| crystal | space group | system | functional | charge-state transition level (+/-) referenced to the VBM [eV] | charge-state transition level (+/-) under the CBM [eV] |
|---|---|---|---|---|---|
| alpha-Al2O3 | R-3c | Ga on Al's site next to Zr on Al's site | HSE06 | 6.07 | 2.03 |